Computed values

When the (001) face of Ti3CoSi2 in Pnnm (11.2 Å thick film) is calculated with SevenNet-l3i5 (machine-learned potential), the surface energy is 2.28 J/m2. We ran DFT-r2SCAN on FeZn2Al6 in P-62m and found that its lattice constant a is 7.090 Å, its lattice constant c is 3.007 Å, its density is 4.421 g/cm³, its mean distance to the nearest neighbour is 2.520 Å and its mean distance from Al to its 8 nearest neighbours is 2.679 Å. When a neutral H self-interstitial in ScAgH4Cr2O10 in P-1 (supercell of 36 atoms) is calculated with DFT-r2SCAN, the net spin moment of the cell is 1 μB. When LaZn4 in Cmcm is calculated with DFT-HSE06, the density of states within about 0.2 eV of the Fermi level is 0.443 states/eV per atom. When a neutral vacant K site (site 1 of 2) in K3HfTa2O9 in P-3m1 (supercell of 45 atoms) is calculated with DFT-r2SCAN, the density of states within about 0.4 eV of the Fermi level is 0.449 states/eV per atom. We ran DFT-r2SCAN on VMo3 in Fm-3m and found that its calculated band gap is 0.00 eV. When the (100) surface of YScSi in I4/mmm (8.3 Å film) is calculated with MS1 (remark: doubtful: it includes the strain energy of another functional's geometry), the surface energy is 1.33 J/m2. When a neutral P vacancy in Ga4AlN4P in Imm2 (50-atom cell) is calculated with DFT-r2SCAN, the density of states within about 0.4 eV of the Fermi level is 0.099 states/eV per atom. When the (110) face of Rb2Pt3S4 in Fmmm (11.0 Å thick film) is calculated with DFT-HSE06, the calculated band gap is 0.00 eV. We ran MACE-MPA-0 (machine-learned potential) on the (001) surface of LuNbO4 in C2/m (20.2 Å film) and found that its surface energy is 1.05 J/m2. We ran DFT-r2SCAN on ordered AlAs0.75Sb0.25 in Amm2 and found that its lattice constant a is 4.106 Å, its lattice constant b is 16.39 Å and its lattice constant c is 11.61 Å. When Zn3S2Se in Cmc21 is calculated with DFT-PBEsol, the lattice constant a is 3.846 Å, the lattice constant b is 19.98 Å and the lattice constant c is 6.315 Å.